First-principles data

Within HSE06 on r2SCAN+rVV10 geometries, a free-standing (110) film of 6 cation layers cut from tetragonal (P42/nmc) Hf0.5Zr0.5O2 (indexed on a 3.6 × 3.6 × 5.2 Å cell, Hf and Zr in alternate planes, at -3% biaxial strain, bare) (remark: this method missed its lab check; it may have no barrier to the lower form; only metastable; the k-mesh can miss a band edge) is found to have an E_vac − E_VBM(bulk) averaged over both surfaces of 9.04 eV.